First-principles data

AlGaI6O18 (P3) by DFT-r2SCAN → energy of mixing from AlI3O9 and GaI3O9 in the P63 structure -0.057 meV/atom